DFT results

DFT (PBEsol) gives ZnSiO3 (space group Cm) (remark: doubtful) a hole effective mass m$_h$* harmonically averaged over directions of 1.438 m₀.